Computed values

Compound & Space group & System & Functional & Result \\
\hline
C2H6O2S & Cmcm & - & DD-r²SCANH & computed band gap 10.57 eV \\
Na$_2$ScSbSe$_4$ & P2/m, monoclinic & - & DD-r²SCANH & computed direct band gap 2.039 eV \\
Li$_{14}$MnCuO$_9$ & P3, trigonal & (0001) plane strained biaxially by +2% & SevenNet-0 (machine-learned potential) & average volume per atom 9.8 Å³ per atom \\
Tl$_2$VSCl$_5$ & I4mm, tetragonal & - & DD-RSH-CAM & computed direct band gap 3.077 eV \\
BaF2 & P4/nmm & -1% uniaxial strain along [110] & PET-OMat-S (machine-learned potential) & strain energy E$_s$ 0.191 meV atom⁻¹; uniaxial tensile stress (negative in compression) -0.318 GPa \\
ordered In$_{0.6}$Al$_{0.4}$P & R$\bar{3}$m, rhombohedral & - & WC & average volume per atom 19.0 Å³ per atom \\
HgWO$_4$ & I4$_1$/a, tetragonal & - & DFT-PBEsol & computed direct band gap 1.925 eV \\
C$_3$Cl$_6$ & P$\bar{1}$, triclinic & - & SOGGA & computed band gap 3.22 eV \\
C12H11Cl3CoN6 & P-1 & at 2 GPa & RS-DDH & net magnetization 0.09 Bohr magnetons per atom \\
InAl$_3$AsSb$_3$ & Pmm2, orthorhombic & - & DFT (r2SCAN) & average volume per atom 29.0 Å³ per atom \\
TiCu3 & Pm-3m & on the lattice of TiPd3 & hybrid DFT (HSE06) & mean density of states in a window of roughly ±0.2 eV centred on E$_F$ 0.624 states/eV per atom; spin polarization P close to the Fermi level 37.42 %; largest atomic spin magnetic moment 1.561 μ_B \\
GaIn$_3$AlN$_5$ & R3m, rhombohedral & - & r²SCAN+D3(BJ)-ATM & average volume per atom 13.6 Å³ per atom \\
C$_3$H$_2$F$_6$O$_4$S$_2$ & P2$_1$, monoclinic & under 1 GPa & HSE06+D3 & computed band gap 7.22 eV \\
KNaMnCl6 & C2 & spins parallel & hybrid DFT (HSE06) & net magnetization 0.33 Bohr magnetons per atom \\
Zr$_3$Fe$_2$Cu & Cmmm, orthorhombic & (001) plane strained biaxially by -1% & DFT-PBEsol & average volume per atom 15.6 Å³ per atom \\
SiF$_4$ & C2/c, monoclinic & biaxially strained by +2% in the (001) plane, cell otherwise fixed & rVV10 & strain energy E$_s$ 0.829 meV atom⁻¹; mean biaxial stress (tension positive) 0.435 GPa \\